Computed values

crystal, case, theory, remark, result
the aqueous equilibrium [Sn(OH)6]²⁻ + H2O2 ⇌ [Sn(HO2)(OH)5]²⁻ + H2O, "ligand, in any protonation state: peroxide", LC-ωPBE-D3(BJ)/SMD//B3LYP-D4 with no outer waters, "not checked against measurements, and ωB97M-V/SMD's mean absolute error on binding constants is 8.1 log units", decadic logarithm of Keq at 25 °C 2.1
substitution step from [Sb(OH)3] + C3H4O4 to [Sb(C3H2O4)(OH)(H2O)] + H2O in water, "ligand, in any protonation state: malonate", ωB97M-V/SMD//B3LYP-D4 with no outer waters, "not checked against measurements, and ωB97M-V/SMD's mean absolute error on binding constants is 8.1 log units", decadic logarithm of Keq at 25 °C 0.3; standard Gibbs free energy of reaction at 25 °C -1.6 kJ mol⁻¹
the aqueous equilibrium [NbO(OH)3(H2O)2] + C3H4O4 ⇌ [NbO(C3H2O4)(OH)(H2O)2] + 2 H2O, "ligand, in any protonation state: malonate", PBE0-D3(BJ)/SMD//B3LYP-D4 with no outer waters, "not checked against measurements, and ωB97M-V/SMD's mean absolute error on binding constants is 8.1 log units", decadic logarithm of Keq at 25 °C 4.6
aqueous equilibrium [NbO(OH)4(H2O)]⁻ + C6H6O2 ⇌ [NbO(C6H4O2)(OH)2(H2O)]⁻ + 2 H2O, "ligand, in any protonation state: catecholate", LC-ωPBE-D3(BJ)/SMD//B3LYP-D4 with no outer waters, "not checked against measurements, and ωB97M-V/SMD's mean absolute error on binding constants is 8.1 log units", decadic logarithm of Keq at 25 °C 10.1
[Ge(OH)6]2- + HF = [GeF(OH)5]2- + H2O (aqueous), -, r2SCAN-D4/SMD//B3LYP-D4 with 12 explicit outer waters, "not checked against measurements, and ωB97M-V/SMD's mean absolute error on binding constants is 1.8 log units", decadic logarithm of Keq at 25 °C 4.4
ligand exchange between [Si(C2O4)(OH)3]⁻ and C2H2O4 yielding [Si(C2O4)2(OH)(H2O)]⁻ and H2O in aqueous solution, "ligand, in any protonation state: oxalate", r2SCAN-D4/SMD//B3LYP-D4 with 12 explicit outer waters, "not checked against measurements, and ωB97M-V/SMD's mean absolute error on binding constants is 1.8 log units", decadic logarithm of Keq at 25 °C 2.6
the aqueous equilibrium [TeO(HO2)2(OH)3]⁻ + H2O2 ⇌ [TeO(HO2)3(OH)2]⁻ + H2O, "ligand, in any protonation state: peroxide", PBE0-D3(BJ)/SMD//B3LYP-D4 with 12 explicit outer waters, "not checked against measurements, and ωB97M-V/SMD's mean absolute error on binding constants is 1.8 log units", decadic logarithm of Keq at 25 °C -4.5
substitution step from [VO(OH)3] + HF to [VOF(OH)2] + H2O in water, -, ωB97M-V/SMD//B3LYP-D4 with 12 explicit outer waters plus a DLPNO-CCSD(T) correction found without them, "not checked against measurements, and ωB97M-V/SMD's mean absolute error on binding constants is 1.8 log units; a large T1 diagnostic; a species often fell apart among outer waters", decadic logarithm of Keq at 25 °C 2.6
the aqueous equilibrium [WO2(OH)2(H2O)2] + H2O2 ⇌ [WO(O2)(OH)2(H2O)2] + H2O, "ligand, in any protonation state: peroxide", r2SCAN-D4/SMD//B3LYP-D4 with 12 explicit outer waters, "not checked against measurements, and ωB97M-V/SMD's mean absolute error on binding constants is 1.8 log units", decadic logarithm of Keq at 25 °C 4.3
substitution step from [TaO(C2H4NO2)(OH)2(H2O)] + C2H5NO2 to [TaO(C2H4NO2)2(OH)(H2O)] + H2O in water, "ligand, in any protonation state: glycinate", PBE0-D3(BJ)/SMD//B3LYP-D4 with 12 explicit outer waters, "not checked against measurements, and ωB97M-V/SMD's mean absolute error on binding constants is 1.8 log units", decadic logarithm of Keq at 25 °C -0.4
the aqueous equilibrium [Hf(OH)4(H2O)2] + CH2O2 ⇌ [Hf(CHO2)(OH)3(H2O)2] + H2O, "ligand, in any protonation state: formate", ωB97M-V/C-PCM//B3LYP-D4 with no outer waters, "not checked against measurements, and ωB97M-V/SMD's mean absolute error on binding constants is 8.1 log units", decadic logarithm of Keq at 25 °C 6.3
reaction [Hf(OH)4(H2O)2] + C3H7NO2 ⇌ [Hf(C3H6NO2)(OH)3(H2O)] + 2 H2O in aqueous solution, "ligand, in any protonation state: L-alaninate", LC-ωPBE-D3(BJ)/SMD//B3LYP-D4 with no outer waters, "not checked against measurements, and ωB97M-V/SMD's mean absolute error on binding constants is 8.1 log units", decadic logarithm of Keq at 25 °C 7.8
aqueous equilibrium [Zr(OH)4(H2O)2] + HSO3⁻ + H⁺ ⇌ [Zr(SO3)(OH)2(H2O)4], "ligand, in any protonation state: sulfite", r2SCAN-D4/SMD//B3LYP-D4 with no outer waters and a literature proton hydration energy, "not checked against measurements, and ωB97M-V/SMD's mean absolute error on binding constants is 8.1 log units", decadic logarithm of Keq at 25 °C 6.9
the aqueous equilibrium [MoOCl(OH)2(H2O)2] + Cl⁻ + H⁺ ⇌ [MoOCl2(OH)(H2O)2] + H2O, -, PBE0-D3(BJ)/SMD//B3LYP-D4 with no outer waters and a literature proton hydration energy, "not checked against measurements, and ωB97M-V/SMD's mean absolute error on binding constants is 8.1 log units", decadic logarithm of Keq at 25 °C 7.9
ligand exchange between [SiF3(OH)2]⁻ and HF yielding [SiF4(OH)]⁻ and H2O in aqueous solution, -, DLPNO-CCSD(T)/CBS//B3LYP-D4 plus ωB97M-V/SMD solvation with no outer waters, "not checked against measurements, and ωB97M-V/SMD's mean absolute error on binding constants is 8.1 log units", decadic logarithm of Keq at 25 °C 7.0
reaction [Ti(OH)4(H2O)2] + C3H6O3 ⇌ [Ti(C3H4O3)(OH)2(H2O)2] + 2 H2O in aqueous solution, "ligand, in any protonation state: L-lactate", PBE0-D3(BJ)/SMD//B3LYP-D4 with 12 explicit outer waters, "not checked against measurements, and ωB97M-V/SMD's mean absolute error on binding constants is 1.8 log units", decadic logarithm of Keq at 25 °C 14.7
reaction [Ti(OH)4(H2O)2] + C9H7NO ⇌ [Ti(C9H6NO)(OH)3(H2O)] + 2 H2O in aqueous solution, "ligand, in any protonation state: 8-hydroxyquinolinate", PBE0-D3(BJ)/SMD//B3LYP-D4 with 12 explicit outer waters, "not checked against measurements, and ωB97M-V/SMD's mean absolute error on binding constants is 1.8 log units", decadic logarithm of Keq at 25 °C 13.5
substitution step from [MoO2(C2H3O2)(OH)(H2O)2] + C2H4O2 to [MoO2(C2H3O2)(C2H4O2)(OH)(H2O)] + H2O in water, "ligand, in any protonation state: acetate", PBE0-D3(BJ)/SMD//B3LYP-D4 with no outer waters, "not checked against measurements, and ωB97M-V/SMD's mean absolute error on binding constants is 8.1 log units", decadic logarithm of Keq at 25 °C -1.7
aqueous equilibrium [TaO(OH)4(H2O)]⁻ + C2H2O4 ⇌ [Ta(C2O4)(OH)4]⁻ + 2 H2O, "ligand, in any protonation state: oxalate", ωB97M-V/SMD//B3LYP-D4 with 12 explicit outer waters, "not checked against measurements, and ωB97M-V/SMD's mean absolute error on binding constants is 1.8 log units", decadic logarithm of Keq at 25 °C 13.7; standard Gibbs free energy of reaction at 25 °C -77.9 kJ mol⁻¹
[MoO2(OH)2(H2O)](aq) + HF ⇌ [MoO2F(OH)(H2O)2](aq), -, ωB97M-V/SMD//B3LYP-D4 with 12 explicit outer waters plus a DLPNO-CCSD(T) correction found without them, "not checked against measurements, and ωB97M-V/SMD's mean absolute error on binding constants is 1.8 log units", decadic logarithm of Keq at 25 °C 6.1
substitution step from [Hf(OH)4(H2O)2] + C2H2O4 to [Hf(C2O4)(OH)2(H2O)3] + H2O in water, "ligand, in any protonation state: oxalate", r2SCAN-D4/SMD//B3LYP-D4 with no outer waters, "not checked against measurements, and ωB97M-V/SMD's mean absolute error on binding constants is 8.1 log units", decadic logarithm of Keq at 25 °C 14.9
reaction of [TiOCl2(H2O)3] with H⁺ and Cl⁻ in water to give [TiCl3(OH)(H2O)2] and H2O, -, DLPNO-CCSD(T)/CBS//B3LYP-D4 plus ωB97M-V/SMD solvation with no outer waters and a literature proton hydration energy, "not checked against measurements, and ωB97M-V/SMD's mean absolute error on binding constants is 8.1 log units; a structure keeps a stray imaginary mode", decadic logarithm of Keq at 25 °C -0.5
the aqueous equilibrium [MoO4]²⁻ + C2H5NO2 ⇌ [MoO3(C2H4NO2)(OH)]²⁻, "ligand, in any protonation state: glycinate", DLPNO-CCSD(T)/CBS//B3LYP-D4 plus ωB97M-V/SMD solvation with no outer waters, "not checked against measurements, and ωB97M-V/SMD's mean absolute error on binding constants is 8.1 log units", decadic logarithm of Keq at 25 °C -3.4
the aqueous equilibrium [HfCl3(OH)(H2O)2] + Cl⁻ + H⁺ ⇌ [HfCl4(H2O)2] + H2O, -, ωB97M-V/C-PCM//B3LYP-D4 with no outer waters and a literature proton hydration energy, "not checked against measurements, and ωB97M-V/SMD's mean absolute error on binding constants is 8.1 log units", decadic logarithm of Keq at 25 °C -2.6